First-principles data

reaction Al(CH3)2Cl* → Al(CH3)Cl* + CH3* on Al-terminated γ-TiAl(110) precovered with 8.8 Cl per nm², slab area 1.37 × 10⁻¹⁴ cm² per cell
functional: harmonic transition-state theory on r2SCAN+rVV10//rev-vdW-DF2
remark: the same calculation in rev-vdW-DF2 missed its lab check on clean surfaces' barriers; the surface itself rearranges; the layer rearranges into a lower form than its reference; an adsorbed state may be short-lived; the layer has a lower arrangement that the search missed; the barrier may be far too high, as the path may not begin at the reactant's lowest pose; the saddle has no imaginary mode on a rigid slab; counts from the reactant's rearranged layer; the top may be too high, as its layer is in a higher form than the reactant's; the search may have missed a lower arrangement of the layer; may include a further rebuilding of the surface; the layer is metastable; the saddle is mainly another motion than the bond's breaking; the slab's lower magnetic state isn't used; may be too fast, as any rise to the separated fragments isn't counted
log₁₀ of the forward rate constant k_f (s⁻¹) at 200 °C: -6.9
log₁₀ of the forward rate constant k_f (s⁻¹) at 300 °C: -4.1
log₁₀ of the forward rate constant k_f (s⁻¹) at 400 °C: -2.0

amorphous InZnO_x (In/Zn = 5/1), Zn atom (bonded to 4 O; 3.56 Å from the defect) at interstitial H (charge -1; as H on metal; nearest metals In at 1.9 Å, In at 1.9 Å, In at 2.3 Å, In at 3.0 Å and Zn at 3.6 Å)
functional: LAK on r2SCAN geometries
remark: such values missed their lab check; a learned potential made the glass; usually not the lowest form at this charge
⁶⁷Zn quadrupolar coupling constant C_Q: 24.5 MHz

monoclinic HfO2(001) film on an amorphous SiO2 substrate, Hf atom (bonded to 1 H at 2.06 Å and 7 O at 2.08 to 2.48 Å; bonded to the added H; 4.0 Å into the monoclinic HfO2 from the interface) at interstitial H (charge -1; 4.2 Å into the monoclinic HfO2 from the interface) in a stack
functional: r2SCAN ΔSCF on HSE06 geometries
remark: atoms' shifts narrowly missed their lab check; one small model of the interface; the frozen core made Hf's shifts 21% too large in test molecules
Hf 4f core-level shift (CLS) referenced to the mean binding energy within the m-HfO2 in the absence of the defect: -0.25 eV

reaction Ru(Me-amd)2(CO)2* → Ru(CH3NC(CH3)NCH2)(Me-amd)(CO)2* + H* on Ru(0001) precovered with 1.3 Me-amd per nm², 1.59 nm² cell, Me-amd: N,N'-dimethylacetamidinate
functional: RPBE//rev-vdW-DF2
remark: the search may have missed a lower arrangement of the layer; the clean surface was searched harder than the layer
change in apparent activation energy relative to the clean surface, both measured from the gas phase: 0.75 eV

F-covered α-cristobalite SiO2(101), 4.9 F per nm², ligand transfer F* + SiHCl(CH3)2 → H* + SiFCl(CH3)2, which hands H to a top Si atom (originally bonded to 3 O and 1 F), periodic surface cell, 1.63 nm² in area
functional: transition-state theory on rev-vdW-DF2//r2SCAN+rVV10
remark: r2SCAN+rVV10 missed its lab check on barriers
log10(rate/s⁻¹) per free site, from the gas at 1 Torr and 150 °C: -16.6
log10(rate/s⁻¹) per free site, from the gas at 1 Torr and 250 °C: -13.4
log10(rate/s⁻¹) per free site, from the gas at 1 Torr and 350 °C: -11.2
log10 of the first-order rate constant in s⁻¹ for reaction of the adsorbed reactant at 150 °C: -8.6
log10 of the first-order rate constant in s⁻¹ for reaction of the adsorbed reactant at 250 °C: -4.8
log10 of the first-order rate constant in s⁻¹ for reaction of the adsorbed reactant at 350 °C: -2.2

CH3NH2 on Al-terminated ZrAl3(110) with the ZrAl₃-type (D0₂₃) structure
functional: optB88-vdW//rev-vdW-DF2
remark: the same calculation in rev-vdW-DF2 missed its lab check on binding energies
free energy of adsorption with harmonic vibrational contributions at 200 °C and 10 Pa: 0.10 eV
free energy of adsorption with harmonic vibrational contributions at 300 °C and 10 Pa: 0.34 eV
free energy of adsorption with harmonic vibrational contributions at 400 °C and 10 Pa: 0.58 eV

SiH2Cl2(ads) → SiH2Cl(ads) + Cl(ads) on Si-terminated CoSi2(111), iPr-amd-precovered at 1.3 nm⁻², 1.49 nm² cell, iPr-amd: N,N'-diisopropylacetamidinate
functional: RPBE//rev-vdW-DF2
remark: not checked against measurements
energy of reaction with all species adsorbed separately: 0.19 eV

shorted metal-ferroelectric-metal structure of Pca2_1 Hf0.5Zr0.5O2(001) with Mo(110) as top and bottom electrodes, thickness 8 cation planes, ordered alloy, bcc Mo electrodes strained onto the film, abrupt single-domain, P with respect to cubic fluorite, top interface with its first electrode layer replaced by Nb, P directed toward the top
functional: r2SCAN+rVV10
remark: the same calculation in HSE06 missed its lab check
electron SBH at the interface on the tail side of the polarization vector: 1.56 eV
electron Schottky barrier height with polarization pointing toward the interface: 1.18 eV
hole barrier height for polarization directed away from the interface: 3.06 eV
Φ_p (P pointing toward the interface): 3.44 eV

CH3CH(CH2)NCHCH adsorbed on the (010) surface of NiSi with mixed Ni/Si termination (lattice parameters b < a < c)
functional: optB88-vdW//rev-vdW-DF2
remark: the same calculation in rev-vdW-DF2 missed its lab check
formation energy taking CH4(g), NH3(g) and H2(g) as reference states: 3.07 eV

Si3Ge (space group P-4m2) with substitutional P occupying 1.04% of the Si sublattice (3.8×10²⁰ atoms/cm³), ordered alloy, periodic array of neutral dopants, site next to 4 Si, undoped r2SCAN lattice, site symmetry -42m, no SOC
functional: LAK on r2SCAN geometries
remark: not checked against measurements; another form is close in energy, and other methods may prefer it
E_C at 0.33 of ΓZ minus E_CBM (undoped host): 0.156 eV
change in the conduction valley energy at 0.33 of the Γ→Z path relative to the band edge due to doping: -0.023 eV

Mo3Al (Pm-3n), vacancy-mediated migration of Os, occupying the Mo lattice site, associated with a missing Mo atom
functional: RPBE on r2SCAN geometries
remark: the same calculation in r2SCAN missed its lab check; an upper bound
activation energy of diffusion at a fixed vacancy concentration: 2.90 eV

the reaction Ni(cyclo[CCHCHCHCH])(CH2CHCH2)* → Ni(CH2CHCH2)* + cyclo[CCHCHCHCH]* on Al-terminated NiAl(100)
functional: harmonic transition-state theory on rev-vdW-DF2
remark: this method missed its lab check on barriers; the saddle has no imaginary mode on a rigid slab; close to its periodic image, so may depend on the cell's size
log10 of the reverse rate coefficient in s⁻¹ per surface site at 300 °C, for unit coverages of the reacting species: 3.8

amorphous In-Ga oxide (In:Ga = 1:1), O atom (bonded to 3 In and 1 Ga; to 3 In without the defect; 2.46 Å from the defect) at interstitial H (charge -1; as H on metal; nearest metals Ga at 1.5 Å, Ga at 1.7 Å, Ga at 2.9 Å, In at 3.0 Å and In at 3.3 Å)
functional: r2SCAN meta-GGA
remark: not checked against measurements; a learned potential made the glass; usually not the lowest form at this charge; without the cell's charged background, about 0.2 eV higher per unit of positive charge; with the core hole its sign may differ
O 1s binding energy shift in the initial-state approximation, relative to the O mean in the pristine film: -0.88 eV
initial-state oxygen 1s core-electron binding energy minus that of the same atom without the defect: 0.31 eV

polar o-HfO2 co-doped on the cation sublattice with Ba (6.25%) and W (6.25%), no applied stress, one SQS realization with cell contents Hf28Ba2W2O64
functional: DFT (PBEsol)
remark: not checked against measurements
lattice parameter a: 5.262 Å
lattice parameter b: 5.077 Å
c-axis lattice constant: 5.099 Å

amorphous In-Ga-Zn oxide (In:Ga:Zn = 5:1:3), In atom (bonded to 6 O; 3.94 Å from the defect) at an O vacancy (charge 0; the missing O was bonded to 2 In and 2 Zn; nearest metals Zn at 1.5 Å, In at 1.9 Å, In at 2.0 Å, Zn at 2.9 Å and Zn at 3.5 Å)
functional: r2SCAN meta-GGA
remark: such values missed their lab check, which had only other elements; a learned potential made the glass; the structure isn't a minimum in HSE06
C_Q (e²qQ/h) of ¹¹⁵In: -148 MHz
asymmetry parameter η of the electric field gradient tensor: 0.67

polar orthorhombic (Pca21) HfO2 with Sc on 6.25% of the cation sites and compensating vacancies on 1.56% of the O sites, Hf30Sc2O63 SQS (one configuration), (001) film strained biaxially by -1%, collective polarization reversal, anions crossing the cation planes, Pbcm-mediated
functional: r2SCAN+rVV10
remark: not checked against measurements
polarisation switching barrier: 163.5 meV per formula unit
energy difference between the reversed and initial states at fixed dopant positions: 1.7 meV per formula unit
spontaneous polarization P_s (half the switched charge along c): 67.0 μC cm⁻²